DD-RSH-CAM predicts that TmBiO3 in R3c, #161 (remark: 4f levels left out) has a calculated bandgap of 5.02 eV.

r2SCAN gives alpha-Al2O3 in R-3c (no spin) a calculated bandgap of 7.14 eV. Experiment gives Al2O3 (α (sapphire), R-3c) a band gap of 8.8 eV.

HSE06 predicts that AgInSiSe4 in I-4, #82 has a calculated bandgap of 2.36 eV.

HSE06 predicts that Ba2Zr3S8 in C2/m, #12 has a calculated bandgap of 2.38 eV.

HSE06 predicts that BiCuO2 in P21/m, #11 has a calculated bandgap of 1.82 eV.

HSE06 gives RbMgCl3 in P63/mmc a calculated bandgap of 6.45 eV.

HSE06 gives RbLaF4 in Pnma, #62 a calculated bandgap of 9.12 eV.

HSE06 predicts that Cu2ZnSiTe2Se2 in Fmm2 has a calculated bandgap of 0.92 eV.

B3LYP gives ScAl26P27 in F-43m, #216 a calculated bandgap of 2.98 eV.

HSE06 predicts that La2SnO in P4/nmm, #129 has a calculated bandgap of 0.00 eV.

HSE06 predicts that Ga2TeS2 in I41md has a calculated bandgap of 3.05 eV.

HSE06 gives NaBC in P63/mmc, #194 a calculated bandgap of 1.88 eV.

DD-r2SCANH with spin-orbit coupling gives ilmenite-type TlSbO3 in R-3, #148 a calculated bandgap of 3.98 eV.

DD-r2SCANH with spin-orbit coupling predicts that BaGe2P2 in P42mc, #105 has a calculated bandgap of 1.28 eV.

HSE06 predicts that PbTeO4 in Pbcn has a calculated bandgap of 3.34 eV.

r2SCAN predicts that Sc2Ti3Si4 in Pnma, #62 has a calculated bandgap of 0.00 eV.

HSE06 gives Cd4GeSe6 in Cc, #9 a calculated bandgap of 1.66 eV. In the lab, Cd4GeSe6 (Cc) shows a band gap of 1.77 eV (single crystal, direct, photocurrent quantum yield spectra).

HSE06 predicts that rock-salt BaO in Fm-3m has a calculated bandgap of 3.30 eV. Experimentally, it has a band gap of 3.98 eV (NaCl structure, 2 K, direct, at X).

r2SCAN gives Ta2W3Mo2 in R-3m, #166 a calculated bandgap of 0.00 eV.

HSE06 with spin-orbit coupling gives Cs2CuNbSe4 in Fddd, #70 a calculated bandgap of 2.50 eV.

HSE06 gives ErSeI in Pmmn, #59 (remark: 4f levels left out) a calculated bandgap of 3.06 eV.

HSE06 predicts that CuSn12Si16P3 in P1, #1 has a calculated bandgap of 0.30 eV.

r2SCAN+rVV10 predicts that HgCdSbCl in Pmma, #51 has a calculated bandgap of 1.10 eV.

HSE06 predicts that ordered InTe0.5Se0.5 in R3m, #160 has a calculated bandgap of 0.98 eV.